Calculated properties

PBEsol ΔSCF on r²SCAN+rVV10 geometries gives an O atom (in C2H7InNO; bonded to H and In; accepting an H bond from O, donating an H bond to O) of the adsorbed product of the step O-In(NMe2)2* + H2O → O-In(NMe2)(OH)* + HNMe2 (earlier: In(NMe2)3 monomer binds at O-H and loses NMe2 as HNMe2) on amorphous InGaZnO4 with 6.9 OH per nm² (coverage 0.86 per nm²) (remark: not checked against measurements; one small patch, and a learned potential made the glass; the surface is metastable, as it has a lower form; the product may have lower forms) an O 1s binding energy shift relative to O bonded to 2 H in gas-phase H$_2$O of -3.63 eV.